Computed values

Q: What does DFT (PBEsol) give for a Pt-for-Pd substitution in trigonal CaMgPd₂Si₂ (P3̄m1, trigonal) (1/18 substitution)?
A: The density of states N(E) averaged over approximately EF ± 0.4 eV is 0.413 states/eV per atom.

Q: What does rVV10 give for a F-for-Cl substitution in orthorhombic ZrI₂Cl (Amm2, orthorhombic) (25% F doping)?
A: The density of states N(E) averaged over approximately EF ± 0.4 eV is 0.600 states/eV per atom.

Task: estimate the HSE12s result for a Ga-for-Nb substitution in trigonal NbS (P3m1, trigonal) (1/18 substitution).
Answer: density of states N(E) averaged over approximately EF ± 0.4 eV 0.512 states/eV per atom

Task: estimate the DFT-LDA result for rock-salt HgTe.
Answer: density of states N(E) averaged over approximately EF ± 0.4 eV 0.510 states/eV per atom

Task: estimate the HSE06 hybrid DFT result for trigonal YScCu (P31m, trigonal).
Answer: density of states N(E) averaged over approximately EF ± 0.4 eV 0.477 states/eV per atom

Q: What does r2SCAN meta-GGA give for hexagonal Sc₂SbBi (P6₃/mmc, hexagonal)?
A: The density of states N(E) averaged over approximately EF ± 0.4 eV is 0.226 states/eV per atom.

Task: estimate the TM result for rhombohedral Au₆InBi₅ (R32, rhombohedral).
Answer: density of states N(E) averaged over approximately EF ± 0.4 eV 0.411 states/eV per atom

Task: estimate the r²SCAN-L result for monoclinic YWO₄ (C2/c, monoclinic).
Answer: density of states N(E) averaged over approximately EF ± 0.4 eV 0.451 states/eV per atom

Task: estimate the HSE06 hybrid DFT result for a Zn-for-Ag substitution in rhombohedral Au₃AgSn₃ (R3̄, rhombohedral) (1/4 substitution).
Answer: density of states N(E) averaged over approximately EF ± 0.4 eV 0.320 states/eV per atom

Task: estimate the LAK result for hexagonal PdGaO₂ (P6₃/mmc, hexagonal).
Answer: density of states N(E) averaged over approximately EF ± 0.4 eV 0.129 states/eV per atom

Q: What does DFT (PBEsol) give for rhombohedral PtAu (R3̄m, rhombohedral)?
A: The density of states N(E) averaged over approximately EF ± 0.4 eV is 0.667 states/eV per atom.

Task: estimate the DFT (PBEsol) result for neutral antisite Au on the Mg sublattice (site 1 of 2) in tetragonal Mg₃Au₁₂In (P4/mmm, tetragonal) (cell size N_atoms = 32).
Answer: density of states N(E) averaged over approximately EF ± 0.4 eV 0.318 states/eV per atom

Task: estimate the r2SCAN meta-GGA result for a Zn-for-Fe substitution in C15 YbFe₂ (Fd3̄m, cubic) (1/16 substitution).
Answer: density of states N(E) averaged over approximately EF ± 0.4 eV 2.258 states/eV per atom, spin polarization near the Fermi level -80.40 %, net magnetic moment of the simulation cell (spin only) 35.28 μB and maximum atom-resolved spin moment 2.634 μB

Task: estimate the HSE06 hybrid DFT result for a Mo-for-Nb substitution in orthorhombic NbAu (Cmme, orthorhombic) (1/16 substitution).
Answer: density of states N(E) averaged over approximately EF ± 0.4 eV 0.511 states/eV per atom

Task: estimate the r2SCAN meta-GGA result for tetragonal Ir₂RhCo₄Ni (P4/mmm, tetragonal).
Answer: density of states N(E) averaged over approximately EF ± 0.4 eV 0.929 states/eV per atom, spin polarization near the Fermi level -47.98 % and maximum atom-resolved spin moment 2.167 μB

Q: What does HSE06 hybrid DFT give for triclinic In₅AlAs₆ (P1̄, triclinic)?
A: The density of states N(E) averaged over approximately EF ± 0.4 eV is 0.435 states/eV per atom.

Q: What does rev-vdW-DF2 give for a neutral Ir interstitial in Y8IrZn2 (P-1) (33-atom cell)?
A: The density of states N(E) averaged over approximately EF ± 0.4 eV is 0.895 states/eV per atom.

Task: estimate the r2SCAN meta-GGA result for cubic Ti₃In (Pm3̄m, cubic).
Answer: density of states N(E) averaged over approximately EF ± 0.4 eV 1.228 states/eV per atom

Q: What does r2SCAN meta-GGA give for a Hf-for-vanadium substitution in L12 VCo₃ (12.5% Hf doping)?
A: The density of states N(E) averaged over approximately EF ± 0.4 eV is 0.841 states/eV per atom.

Task: estimate the r2SCAN meta-GGA result for a neutral Ga vacancy in TiCoPtGa (R3m) (32-atom cell).
Answer: density of states N(E) averaged over approximately EF ± 0.4 eV 0.474 states/eV per atom, spin polarization near the Fermi level -0.34 %, net magnetic moment of the simulation cell (spin only) 1.196 μB and maximum atom-resolved spin moment 1.713 μB

Q: What does r²SCAN+rVV10 give for a neutral V vacancy (site 5 of 7) in V13Cr3 (Amm2) (32-atom cell)?
A: The density of states N(E) averaged over approximately EF ± 0.4 eV is 1.275 states/eV per atom.

Q: What does BEEF-vdW give for tetragonal CaSc₂Pt₃ (P4/mmm, tetragonal)?
A: The density of states N(E) averaged over approximately EF ± 0.4 eV is 0.535 states/eV per atom.

Q: What does HISS give for rhombohedral V₃C₂ (R3̄c, rhombohedral)?
A: The density of states N(E) averaged over approximately EF ± 0.4 eV is 0.378 states/eV per atom.

Task: estimate the r2SCAN meta-GGA result for a neutral O vacancy in trigonal RuCoPbO₆ (P312, trigonal) (cell size N_atoms = 27).
Answer: density of states N(E) averaged over approximately EF ± 0.4 eV 0.322 states/eV per atom and spin polarization near the Fermi level 48.73 %